Computed values

Ba2MgZn3Al4 (P-4m2, tetragonal), neutral zinc vacancy (4-fold site), 30-atom cell, from the pure elements; HSE06 (remark: doubtful: it includes the strain energy of another functional's geometry); energy of formation: 1.7 eV
Ca3CoIn3Sn2 (P-62m, hexagonal), neutral calcium vacancy, 27-atom cell, from the pure elements; PBEsol; energy of formation: 1.6 eV
ordered Hf0.25Ti0.75Zn (P4/mmm, tetragonal), neutral hafnium vacancy, 32-atom cell, from the pure elements; SevenNet-l3i5+D3(BJ) (machine-learned potential); energy of formation: 2.0 eV
Fe2PtNi (I4/mmm, tetragonal), neutral platinum vacancy, 32-atom cell, from the pure elements; HSE06 (remark: doubtful: it includes the strain energy of another functional's geometry); energy of formation: 2.6 eV
Ta3V4Sn (P4/mmm, tetragonal), neutral tin vacancy, 32-atom cell, from the pure elements; r2SCAN+SOC (remark: doubtful: it includes the strain energy of another functional's geometry); energy of formation: 4.3 eV
K4AgAuP2 (C2/m), neutral P-on-Ag antisite, 32-atom cell, from the pure elements; PBEsol; energy of formation: 0.7 eV
Ba4NiO6 (R-3c, rhombohedral), neutral interstitial lithium atom, 44-atom cell, from the pure elements; PBEsol; energy of formation: -0.5 eV
FrY2F7 (Cmmm, orthorhombic), neutral fluorine vacancy (site 1 of 3), 30-atom cell, from the pure elements; r2SCAN; energy of formation: 6.8 eV
SrAg3Ga (I4mm), neutral Ga vacancy, 25-atom cell, from the pure elements; PBEsol; energy of formation: 0.1 eV
Cd4SSe3 (P3m1), neutral S vacancy (site 1 of 2), 48-atom cell, from the pure elements; SevenNet-l3i5+D3(BJ) (machine-learned potential); energy of formation: 2.8 eV
Ga2Al3PAs4 (Imm2, orthorhombic), neutral aluminum antisite on the gallium site (next to 4 As), 30-atom cell, from the pure elements; r2SCAN+D3(BJ); energy of formation: -0.3 eV
Ca2Zn4Ga3Si (P-4m2, tetragonal), neutral calcium vacancy, 30-atom cell, from the pure elements; r2SCAN; energy of formation: 3.3 eV
LaAg8Zn4 (C2/m, monoclinic), neutral silver self-interstitial, 26-atom cell, from the pure elements; SevenNet-0 (machine-learned potential); energy of formation: 1.6 eV
TiNb2WC2 (Pm, monoclinic), neutral titanium self-interstitial, 24-atom cell, from the pure elements; r2SCAN+SOC (remark: doubtful: it includes the strain energy of another functional's geometry); energy of formation: 5.1 eV
BaAgGa3 (I4mm, tetragonal), neutral barium vacancy, 25-atom cell, from the pure elements; r2SCAN+D4+SOC (remark: doubtful); energy of formation: 3.7 eV
Mg2Zn2S3Te (P3m1, trigonal), neutral magnesium vacancy (next to 1 S and 3 Te), 32-atom cell, from the pure elements; r2SCAN; energy of formation: 2.6 eV
La2MnAuN (P4/mmm), neutral N vacancy, 30-atom cell, from the pure elements; PBEsol; energy of formation: 4.2 eV
Ge2Sb4STe7 (Cm, monoclinic), neutral tellurium vacancy (site 5 of 7), 42-atom cell, from the pure elements; r2SCAN+rVV10; energy of formation: 1.3 eV
Ti3InO (Cmcm, orthorhombic), neutral oxygen vacancy, 30-atom cell, from the pure elements; r2SCAN; energy of formation: 6.1 eV
InAlB2N4 (Pm, monoclinic), neutral aluminum antisite on the indium site, 32-atom cell, from the pure elements; r2SCAN; energy of formation: -4.0 eV
In2GaP2As (I-4m2, tetragonal), neutral interstitial lithium atom, 30-atom cell, from the pure elements; vdW-DF3-opt2 (remark: doubtful: it includes the strain energy of another functional's geometry); energy of formation: 0.0 eV
SrGeSe3 (C2/m, monoclinic), neutral germanium antisite on the strontium site, 30-atom cell, from the pure elements; PBEsol; energy of formation: 4.0 eV
IrCo2Ni (I-4m2, tetragonal), neutral cobalt vacancy (site 1 of 2), 32-atom cell, from the pure elements; PBEsol; energy of formation: 1.9 eV
Hf2V3Fe (R-3m), neutral Hf-on-Fe antisite, 24-atom cell, from the pure elements; HSE06 (remark: doubtful: it includes the strain energy of another functional's geometry); energy of formation: 0.9 eV
YbHg (Pm-3m, cubic), neutral ytterbium antisite on the mercury site, 32-atom cell, Yb-rich; PBEsol; energy of formation: 0.3 eV
AlSbSe4 (C2/m), neutral Al interstitial, 36-atom cell, from the pure elements; rVV10 (remark: doubtful: it relaxed to a cell whose proportions differ from the given one's by over 8%); energy of formation: -2.2 eV
LaZnAl (Imm2, orthorhombic), neutral lanthanum vacancy (site 1 of 2), 24-atom cell, from the pure elements; PET-MAD-S 1.6 (machine-learned potential); energy of formation: 2.7 eV
Ag2TcI6 (R-3, rhombohedral), neutral silver vacancy, 36-atom cell, from the pure elements; r2SCAN+rVV10; energy of formation: 0.5 eV
AgGa6 (P4/mmm, tetragonal), neutral gallium vacancy (12-fold site), 28-atom cell, Ga-rich; LDA (remark: doubtful: it includes the strain energy of another functional's geometry); energy of formation: 0.4 eV
V2MoFe (P4/mmm), neutral V vacancy, 32-atom cell, from the pure elements; vdW-DF2 (remark: doubtful: it includes the strain energy of another functional's geometry); energy of formation: 1.9 eV
CaCoOS (Cmc21), neutral H interstitial, 32-atom cell, from the pure elements; PBEsol; energy of formation: 0.4 eV
PtZn3 (C2/m, monoclinic), neutral platinum antisite on the zinc site (site 3 of 3), 32-atom cell, Pt-rich; HSE06 (remark: doubtful: it includes the strain energy of another functional's geometry); energy of formation: -1.3 eV